First-principles data

Si(100)-(2×1)-H with singly H-terminated dimer atoms, reaction Si-H* + Co(iPr-amd)2 → Si-Co(iPr-amd)* + HiPr-amd (ligand exchange on a hydrogen-ended surface; iPr-amd = N,N'-diisopropylacetamidinato), 1.18 nm² simulation cell by rev-vdW-DF2//r²SCAN+rVV10 (remark: not checked against measurements; crowded by its periodic images) → activation barrier (from the adsorbed state) 0.65 eV, reverse barrier (from the adsorbed products) 0.85 eV
α-cristobalite SiO2(101) slab with 4.9 single Si–OH groups per square nanometer of surface, reaction O-Mg(C5H5)* + N2H4 → O-Mg(NHNH2)* + CpH (co-reactant's ligand exchange; following O-H* + MgCp2 → O-Mg(C5H5)* + CpH; the grafted Mg is bonded to one O and one OH of the surface), computational cell spanning 1.63 nm^2 by rev-vdW-DF2//r²SCAN+rVV10 (remark: r2SCAN+rVV10 missed its lab check on barriers; a lower path may exist) → activation barrier (from the adsorbed state) 1.00 eV, transition-state energy (relative to the separated reactants) -0.06 eV